Q: What does scalar-relativistic ωB97M-V give for a two-atom system of uncharged Be and Pd in free space (lowest electronic state found, spin-unrestricted) (remark: unlike r2SCAN's)?
A: The Nα − Nβ at R = 0.2 Å is 0.00.

Q: What does r²SCAN on HSE06 geometries give for aluminum on the gallium site paired with the fluorine interstitial in IGZO in P2/m (Ga and Zn ordered in rows, charge +2, spin 3/2, about C1 symmetry, nucleus: F with 1 Al at 1.84 Å and 2 Zn at 2.01 to 2.03 Å, part of the defect, 2.28 Å from the atom with the most spin)?
A: The Voronoi spin population of the atom is 0.028 electrons.

Task: estimate the HSE06 on r²SCAN geometries result for an O atom (bonded to 1 In and 3 Ga; to 3 Ga without the defect; 2.46 Å from the defect) at interstitial H (charge -1; as H on metal; nearest metals Ga at 1.8 Å, In at 2.0 Å, Ga at 2.8 Å, Ga at 3.0 Å and Ga at 3.2 Å) in In-Ga-Zn oxide (amorphous, 2:3:1 metal atomic ratio) (remark: such values missed their lab check; a learned potential made the glass; usually not the lowest form at this charge).
Answer: ¹⁷O NMR quadrupolar coupling parameter C_Q 3.55 MHz

Q: What does PBEsol on HSE06 geometries give for the cobalt interstitial in monoclinic hafnia (charge +1, spin 1, about Ci symmetry)?
A: The total spin-up minus spin-down population of the Co atoms is 1.81 electrons, the total spin-up minus spin-down population of the Hf atoms is -0.04 electrons and the total spin-up minus spin-down population of the O atoms is 0.24 electrons.

Task: estimate the r²SCAN+rVV10 result for the reaction Al (second layer) + Si (top layer) → Al (top layer) + Si (second layer) (direct exchange between the top two layers; the two bonded atoms swap places directly, with no adatom or vacancy to help) on clean silicon (001) 2×1 surface under an equibiaxial in-plane strain of −1.5% (2.29 nm² cell) (remark: the reference surface relaxed to a lower form).
Answer: ZPE correction to Ea -0.05 eV and change in zero-point energy on reaction 0.01 eV

Task: estimate the binary-encounter-Bethe (BEB) theory on Hartree-Fock orbitals with an ωB97M-V threshold result for gaseous TaF4(OH) (name: tetrafluoro(hydroxo)tantalum) (remark: not checked against measurements; Hartree-Fock's electronic state may differ from DFT's).
Answer: Maxwellian EII rate coefficient at kT_e = 2 eV 1.4e-17 m³/s, Maxwellian EII rate coefficient at kT_e = 3 eV 2.6e-16 m³/s, Maxwellian EII rate coefficient at kT_e = 5 eV 3.4e-15 m³/s and Maxwellian EII rate coefficient at kT_e = 10 eV 3.1e-14 m³/s

Task: estimate the LDA result for 2L InSe (parallel, AbbA BccB → AbbA CaaC midpoint) (at -2% biaxial strain, sites lettered from the bottom, anions in capitals) (remark: not checked against measurements).
Answer: sliding energy measured from the AbbA BccB registry 17.98 meV per unit cell and interlayer distance between facing atomic planes 3.052 Å

Task: estimate the binary-encounter-Bethe (BEB) theory on Hartree-Fock orbitals with an ωB97M-V threshold result for gaseous GaMe2(SiCl3) (name: dimethyl(trichlorosilyl)gallium) (remark: not checked against measurements).
Answer: Maxwellian EII rate coefficient at kT_e = 2 eV 4e-16 m³/s, Maxwellian EII rate coefficient at kT_e = 3 eV 3.5e-15 m³/s, Maxwellian EII rate coefficient at kT_e = 5 eV 2.5e-14 m³/s and Maxwellian EII rate coefficient at kT_e = 10 eV 1.4e-13 m³/s

Q: What does B3LYP-D4/C-PCM give for the third intermediate in the aqueous cleavage of the Si-Sn bond of SiF3-SnH3 (a cluster model of SiGeSn) by HF (3 further explicit waters, etchant at 1 mol/L, associative path; at this point: with the bond broken and a new group on the center)?
A: The d(Si–Sn) for the bond to the leaving group is 5.269 Å, the new Si–O bond length is 1.838 Å and the ∠(new bond, bond to LG) is 34 deg.

Q: What does RPBE//rev-vdW-DF2 give for SiF3I on the Si-terminated (10-12) surface of NbSi2 (remark: the same calculation in rev-vdW-DF2 missed its lab check)?
A: The surface binding energy of the adsorbate, Eb (negative if bound) is 0.28 eV and the ΔE_form (ref. HF(g), SiH4(g), HI(g), H2(g)) is -3.70 eV.

Q: What does r²SCAN-D4//ωB97X-D3(BJ) give for gaseous MoCl(CO)4 (name: tetracarbonylchloromolybdenum) (remark: not checked against measurements; a ground state's spin is unsure)?
A: The adiabatic IP is 8.07 eV.

Q: What does RPBE//rev-vdW-DF2 give for dissociation of adsorbed CHCCHCO into CCCHCO* and H* on Si-terminated CoSi2(111)?
A: The forward barrier Ea,fwd, referenced to the adsorbed reactant is 1.41 eV and the transition-state energy referenced to the vapor-phase reactant is -0.47 eV.

Q: What does r²SCAN give for an O atom (bonded to 3 In; 2.94 Å from the defect) at an O vacancy holding one H (charge -1; as H on metal; the missing O was bonded to 1 In, 1 Ga and 2 Zn; nearest metals In at 1.4 Å, In at 2.1 Å, In at 2.1 Å, Zn at 3.0 Å and Ga at 3.4 Å) in amorphous In-Ga-Zn oxide (In:Ga:Zn = 4:2:3) (remark: such values missed their lab check; a learned potential made the glass; metals trap two of the electrons, and in HSE06 such forms are almost never as stable as charge +1)?
A: The ¹⁷O NMR quadrupolar coupling parameter C_Q is 4.48 MHz and the quadrupole asymmetry parameter η is 0.29.

Task: estimate the RPBE//rev-vdW-DF2 result for CH3C on Rh(111) (remark: the same calculation in rev-vdW-DF2 missed its lab check).
Answer: E_f (vs. CH4(g), H2(g)) 1.55 eV

Q: What does r²SCAN ΔSCF on HSE06 geometries give for a Hf atom (bonded to 5 O at 1.97 to 2.46 Å and 1 N at 2.05 Å; bonded to the added N; 0.9 Å into the amorphous HfO2 from the interface) at an O vacancy with added NH (charge +4; 1.3 Å into the amorphous In2O3 from the interface) in a stack of a-HfO2 on a-In2O3 (remark: atoms' shifts narrowly missed their lab check; one small model of the interface; includes a wider rearrangement of the stack; atoms move off their sites; the passivant doesn't stay bonded at the defect; the frozen core made Hf's shifts 21% too large in test molecules)?
A: The Hf 4f core-level shift relative to the same atom in the defect-free structure is 0.40 eV.

Q: What does RPBE//PBE0-D3(BJ) give for the gas-phase reaction AlH2(CH2CHCH2) → AlH(CH2CHCH2) + H (remark: not checked against measurements)?
A: The reaction enthalpy ΔrH at T = 298 K is 309.3 kJ/mol.